Computed values

CuAl2 (I4/mcm), Al on Cu's site
functional: LAK + defect scattering theory
remark: not checked against measurements
isotropic average of the dilute-limit defect resistivity per at.%: 1.49 μΩ cm per at.%

BHCl2 on Ru(0001)
functional: optB88-vdW//rev-vdW-DF2
remark: the same calculation in rev-vdW-DF2 missed its lab check
E_ads (negative if bound): -1.99 eV
E_form (ref. HCl(g), BH3(g), H2(g)): -3.78 eV

amorphous SiO2 with 4.1 OH per nm², full inhibitor layer of CF3COOH (bound by CF3COOH + OH* → C2O2F3* + H2O), 1.45 nm² cell, 3.4 molecules per nm²
functional: HSE06-D3(BJ)//r²SCAN+rVV10
remark: r2SCAN+rVV10 missed its lab check on layers' densities and losses; one patch of a glass that a learned potential made; the slab has a lower form
mean reaction energy, ΔE_rxn, per molecule: 0.18 eV
reaction energy for re-adsorption of the most weakly bound molecule: 0.38 eV

interstitial oxygen in amorphous Ga2O3, charge -1, with O bonded to Ga at 2.01 Å, Ga at 2.01 Å, Ga at 2.02 Å, Ga at 2.02 Å
functional: r²SCAN
remark: a learned potential made the glass
q_Bader of that O: -1.33 e

amorphous Si36N22C28H54 (SiCN:H, [H] = 39 at.%), reaction Si-N + HF → Si-F + H-N of one molecule with one Si-N bond, at one 1.77 Å bond picked for a low transition state, with the attacked Si bonded to 1 H and 3 N, and the leaving N to 1 H and 2 Si at angles of 114° and 126° to the bond
functional: transition-state theory on r²SCAN+rVV10
remark: not checked against measurements; the glass is a bond-switching model; the highest of 2 saddles; no tunnelling or back reaction
log₁₀ A (pre-exponential factor A in s⁻¹, with zero-point correction, 900 °C): 12.2

cyclo[C(CH2CH3)(SiI2)CHCHCHCH]/δ-Ni2Si(100), Ni-terminated (axes b < a < c)
functional: optB88-vdW//rev-vdW-DF2
remark: the same calculation in rev-vdW-DF2 missed its lab check; some starts fell apart, so it may be short-lived
formation energy (gas-phase reference states: CH4, SiH4, HI, H2): 2.34 eV

reaction Mo((CH3)3CNH)((CH3)3CN)(NH3)* → Mo((CH3)3CNH2)((CH3)3CN)(NH2)* on Mo/N-terminated β-Mo2N(001)
functional: r²SCAN+rVV10//rev-vdW-DF2
remark: the same calculation in rev-vdW-DF2 missed its lab check; the program warned about an electronic state; further bonds break past the saddle
barrier height from the adsorbed reactant to the transition state: 1.21 eV

sinoite (Si2N2O), antisite N on the O sublattice, charge +1, spin 1, about Cs symmetry, nucleus: Si with 1 O at 1.62 Å and 3 N at 1.71 to 1.74 Å, 4.17 Å from the atom with the most spin, mean of 2 alike
functional: HSE06
remark: HSE06, which gave the structure, may spread the hole too far
Voronoi atomic spin population ρ: 0.003 electrons
N_p↑ − N_p↓ in the atom's PAW sphere: 0.001 electrons
integrated d spin density inside the atomic PAW sphere: 0.001 electrons

β-Si3N4 (P63/m, #176), complex formed by C replacing N and B replacing Si, charge +1, spin 1/2, on the N site with 3 Si at a mean 1.73 Å, about C1 symmetry, nucleus: Si with 4 N at 1.71 to 1.91 Å, 2.81 Å from the atom with the most spin
functional: PBEsol on HSE06 geometries
remark: the isotropic part lacks core polarization
isotropic hyperfine constant a(²⁹Si): -60.8 MHz
anisotropic HF interaction constant b for ²⁹Si (defined by A∥ = a + 2b): -3.94 MHz

bare WC(0001), ending in W, MoOCl4 adsorbed, lateral cell area: 0.88 nm²
functional: transition-state theory on r²SCAN+rVV10
remark: not checked against measurements
Arrhenius parameter E_a of molecular desorption at 250 °C: 3.72 eV
log10 of the attempt frequency for molecular desorption in s⁻¹ at 250 °C: 17.0
log10 of the first-order rate constant for molecular desorption in s⁻¹ at 150 °C: -27.3
log10 of the first-order rate constant for molecular desorption in s⁻¹ at 250 °C: -18.8
log10 of the first-order rate constant for molecular desorption in s⁻¹ at 350 °C: -13.1
log10 of the first-order rate constant for molecular desorption in s⁻¹ at 450 °C: -8.9

Ge–Ge bond scission in the Ge model cluster GeH2(OH)–GeH3 by F⁻(aq), 3 added explicit waters, c(etchant) = 1 mol/L, associative path instead of the lowest path located
functional: ωB97M-V/C-PCM//B3LYP-D4
remark: this method missed its lab check; rough, as a constrained structure stands in for a saddle; ωB97M-V's barriers for Ge and SiGe are far above those from measured etch rates
Δ‡G at 25 °C (greatest increase from the reactants or any preceding local minimum): 111.8 kJ mol⁻¹

pristine (001) facet of m-HfO2
functional: HSE06 ΔSCF on r²SCAN+rVV10 geometries
remark: its lab check passed, but had no case like this; the surface is metastable, as it has a lower form
BE(O 1s) relative to E_vac for interior atoms ~5 Å beneath the surface (single-line experimental calibration): 536.04 eV